Simulation summary

DD-PBE0 on HSE06 geometries gives the Mg–N complex (MgAl–NO) in theta-alumina in C2/m (charge +1, spin 1/2, on the O site with 3 Al at a mean 1.83 Å and the Al site with 6 O at a mean 1.93 Å, about C1 symmetry, nucleus: O with 1 N at 1.38 Å and 2 Al at 1.86 to 2.23 Å, 1.38 Å from the atom with the most spin) an a_iso(¹⁷O) of -26.1 MHz, an anisotropic part b of the ¹⁷O hyperfine interaction (A∥ = a_iso + 2b) of -35.2 MHz, a nuclear quadrupole coupling constant of ¹⁷O of -12.0 MHz and a Voronoi spin population of the atom of 0.184 electrons.
r2SCAN on HSE06 geometries predicts that a La substitutional on Hf (LaHf) in monoclinic hafnium oxide in P2₁/c (charge +2, spin 3/2, about C1 symmetry, nucleus: O with 3 Hf at 2.09 to 2.24 Å and 1 O at 2.31 Å, 8.01 Å from the atom with the most spin) (remark: a lower, rearranged state exists; in a test radical the isotropic part was over 25% off the all-electron value) has an a_iso(¹⁷O) of -22.7 MHz and an anisotropic part b of the ¹⁷O hyperfine interaction (A∥ = a_iso + 2b) of -20.9 MHz.